{"compound": "Sr2Ca2Sb2Se", "space_group": "I4/mmm", "method": "HSE", "computed bandgap energy [eV]": 1.3}